{"compound": "SrCu₃O₄ (strontium copper oxide)", "space_group": "Cmmm, no. 65", "system": "-1.5% strain applied along the [010] axis", "method": "HSE06", "remark": "doubtful", "largest spin moment on one atom [μB]": 0.649}
{"compound": "NaCrTiS₄ (sodium chromium titanium sulfide)", "space_group": "Cm, no. 8", "system": "at a pressure of 5 GPa", "method": "TPSSh", "largest spin moment on one atom [μB]": 2.874}
{"compound": "RbNiBiF₆ (rubidium nickel bismuth fluoride)", "space_group": "P3, no. 143", "method": "PBEsol0", "largest spin moment on one atom [μB]": 1.780}
{"compound": "MnCN2", "space_group": "R-3m", "method": "revPBE0", "largest spin moment on one atom [μB]": 4.483}
{"compound": "Na₂MoF₅ (sodium molybdenum fluoride)", "space_group": "P4/mmm, no. 123", "method": "TPSS", "remark": "not the ground state", "largest spin moment on one atom [μB]": 2.552}
{"compound": "MnGa2S3O", "space_group": "P1", "method": "HSE06", "remark": "doubtful: two programs disagree under PBEsol", "largest spin moment on one atom [μB]": 4.246}
{"compound": "VWS₂Se₂", "space_group": "P6̄m2, no. 187", "method": "r2SCAN+D3(BJ)+SOC", "largest spin moment on one atom [μB]": 1.065, "largest orbital moment on one atom, in size [μB]": 0.006}
{"compound": "ilmenite NiTiO3", "space_group": "R-3", "method": "AM05+U", "remark": "not the ground state", "largest spin moment on one atom [μB]": 1.780, "lab value": "ordered moment = 2.3 μB (for Ni, neutron diffraction)"}